First-principles data

bare α-Al2O3(0001), surface Al atom (bonded to 5 O; 0.7 Å below the adsorbate-free surface's top heavy atom) beside reacted SiH2 (split into Si (on O) and 2 × H (on Al)), coverage 0.73 per nm² | r²SCAN ΔSCF on r²SCAN+rVV10 geometries (remark: its lab check passed, but had no case like this; its calibration, in a metal, may not carry over; other products may be lower) | Al 2p3/2 XPS peak position on a binding-energy scale zeroed at the adsorbate-free surface's vacuum level and calibrated with one measured line: 78.77 eV